{"compound": "radium uranium hafnium oxide Ra2UHfO6", "space_group": "Fm-3m, no. 225", "method": "r2SCAN+U", "distance between the nearest hafnium and oxygen atoms [Å]": 2.10, "distance between the nearest uranium and oxygen atoms [Å]": 2.26, "distance between the nearest radium and oxygen atoms [Å]": 3.08}
{"compound": "Sc5Ni2Bi intermetallic", "space_group": "I4/mcm, no. 140", "method": "DFT-r2SCAN", "distance between the nearest scandium and nickel atoms [Å]": 2.66, "distance between the nearest scandium and bismuth atoms [Å]": 3.13}
{"compound": "copper magnesium nickel oxide CuMg30NiO32", "space_group": "P4/mmm, no. 123", "method": "r2SCAN+U", "distance between the nearest copper and oxygen atoms [Å]": 2.03, "distance between the nearest magnesium and oxygen atoms [Å]": 2.05, "distance between the nearest nickel and oxygen atoms [Å]": 2.11}
{"compound": "lanthanum bismuth nitride La4Bi2N", "space_group": "I4/mmm, no. 139", "method": "r2SCAN+rVV10", "distance between the nearest lanthanum and nitrogen atoms [Å]": 2.47, "distance between the nearest lanthanum and bismuth atoms [Å]": 3.34}
{"compound": "Ag3SbSe3", "space_group": "P21/c, no. 14", "method": "DFT-r2SCAN", "distance between the nearest silver and selenium atoms [Å]": 2.56, "distance between the nearest antimony and selenium atoms [Å]": 2.59}
{"compound": "scandium cobalt gold carbide Sc2CoAuC", "space_group": "P4/mmm, no. 123", "method": "DFT-r2SCAN", "distance between the nearest cobalt and carbon atoms [Å]": 1.80, "distance between the nearest scandium and carbon atoms [Å]": 2.30, "distance between the nearest scandium and gold atoms [Å]": 2.93}
{"compound": "yttrium magnesium nitride Y3MgN", "space_group": "Pm-3m, no. 221", "method": "DFT-r2SCAN", "distance between the nearest yttrium and nitrogen atoms [Å]": 2.44, "distance between the nearest yttrium and magnesium atoms [Å]": 3.45}
{"compound": "GeO2", "space_group": "I41/amd, no. 141", "method": "DFT-r2SCAN", "distance between the nearest germanium and oxygen atoms [Å]": 1.87}
{"compound": "BaSeF", "space_group": "C2/m", "method": "r2SCAN+rVV10", "distance between nearest selenium atoms [Å]": 2.37, "distance between the nearest barium and fluorine atoms [Å]": 2.66}
{"compound": "lithium silver bromide LiAgBr2", "space_group": "P-4m2, no. 115", "method": "r2SCAN+rVV10", "distance between the nearest lithium and bromine atoms [Å]": 2.51, "distance between the nearest silver and bromine atoms [Å]": 2.68}
{"compound": "barium cerium chromium oxide Ba2CeCrO6", "space_group": "I4/mmm, no. 139", "method": "r2SCAN+U", "distance between the nearest chromium and oxygen atoms [Å]": 1.90, "distance between the nearest cerium and oxygen atoms [Å]": 2.22, "distance between the nearest barium and oxygen atoms [Å]": 2.94}
{"compound": "sodium platinum selenide NaPt2Se3", "space_group": "P63mc, no. 186", "method": "DFT-r2SCAN", "distance between the nearest platinum and selenium atoms [Å]": 2.45, "distance between the nearest sodium and platinum atoms [Å]": 3.03}
{"compound": "Ag5Zn2Ga5 intermetallic", "space_group": "C2/m, no. 12", "method": "DFT-r2SCAN", "distance between the nearest silver and gallium atoms [Å]": 2.61, "distance between nearest zinc atoms [Å]": 2.63, "distance between nearest gallium atoms [Å]": 2.65, "distance between the nearest silver and zinc atoms [Å]": 2.71}
{"compound": "calcium aluminum silicide Ca2AlSi2", "space_group": "P4/mbm, no. 127", "method": "DFT-r2SCAN", "distance between nearest silicon atoms [Å]": 2.38, "distance between the nearest aluminum and silicon atoms [Å]": 2.72, "distance between the nearest calcium and silicon atoms [Å]": 3.01}
{"compound": "Tl2PdBrCl3", "space_group": "Amm2", "method": "r2SCAN+rVV10", "distance between the nearest palladium and chlorine atoms [Å]": 2.31, "distance between the nearest palladium and bromine atoms [Å]": 2.44, "distance between the nearest thallium and chlorine atoms [Å]": 3.25}
{"compound": "silver copper palladium fluoride AgCu2PdF8", "space_group": "C2/m, no. 12", "method": "r2SCAN+U", "distance between the nearest copper and fluorine atoms [Å]": 1.90, "distance between the nearest silver and fluorine atoms [Å]": 2.10, "distance between the nearest palladium and fluorine atoms [Å]": 2.10}